Computed values

## cubic BN (F-43m), O_N, charge 0, spin 1/2, about Td symmetry, nucleus: N with 4 B at 1.56 to 1.57 Å, 3.88 Å from the atom with the most spin, mean of 12 alike
DFT-HSE06 results
remark: this charge is never the stable one; may not be the lowest state of this charge; not fully relaxed; the cell is far too small for this state
¹⁴N isotropic hyperfine coupling constant: 12.2 MHz
dipolar hyperfine coupling T of ¹⁴N (A∥ = A_iso + 2T): 0.01 MHz
e²Qq/h (¹⁴N): 0.05 MHz
N↑ − N↓ in the atom's Voronoi cell: 0.004 electrons
net s-electron spin within the atom's projector augmented-wave sphere: 0.004 electrons

## β-Si3N4, nearest-neighbor B_Si–C_Si pair, charge 0, spin 1/2, about C1 symmetry, nucleus: N with 3 Si at 1.75 to 1.76 Å, 2.78 Å from the atom with the most spin
DFT-HSE06 results
¹⁴N isotropic hyperfine coupling constant: 6.22 MHz
dipolar hyperfine coupling T of ¹⁴N (A∥ = A_iso + 2T): 3.95 MHz
e²Qq/h (¹⁴N): -1.95 MHz
electric field gradient asymmetry parameter: 0.22
N↑ − N↓ in the atom's Voronoi cell: 0.067 electrons
net s-electron spin within the atom's projector augmented-wave sphere: 0.003 electrons

## wurtzite GaN (P63mc), Sn on Ga's site next to a vacancy of Ga, charge -1, spin 1/2, about C1 symmetry, nucleus: N with 4 Ga at 1.94 to 1.96 Å, 2.97 Å from the atom with the most spin, the lower in isotropic coupling's size of 2 such
r2SCAN on HSE06 geometries results
remark: in a test radical the isotropic part was over 25% off the all-electron value
¹⁴N isotropic hyperfine coupling constant: 5.48 MHz
dipolar hyperfine coupling T of ¹⁴N (A∥ = A_iso + 2T): 2.10 MHz

## orthorhombic Si2N2O (Cmc2_1), N_O, charge +1, spin 1, about Cs symmetry, nucleus: N with 3 Si at 1.69 to 1.74 Å, 2.79 Å from the atom with the most spin, mean of 2 alike
DD-PBE0 on HSE06 geometries results
remark: HSE06, which gave the structure, may spread the hole too far
¹⁴N isotropic hyperfine coupling constant: 0.79 MHz
dipolar hyperfine coupling T of ¹⁴N (A∥ = A_iso + 2T): 1.40 MHz
e²Qq/h (¹⁴N): -1.79 MHz
N↑ − N↓ in the atom's Voronoi cell: 0.044 electrons

## AlN, Si_N, charge +1, spin 1, about Cs symmetry, nucleus: N with 4 Al at 1.86 to 1.90 Å, 3.04 Å from the atom with the most spin, mean of 2 alike
DD-PBE0 on HSE06 geometries results
¹⁴N isotropic hyperfine coupling constant: 8.06 MHz
dipolar hyperfine coupling T of ¹⁴N (A∥ = A_iso + 2T): 2.25 MHz
e²Qq/h (¹⁴N): 0.26 MHz
N↑ − N↓ in the atom's Voronoi cell: 0.087 electrons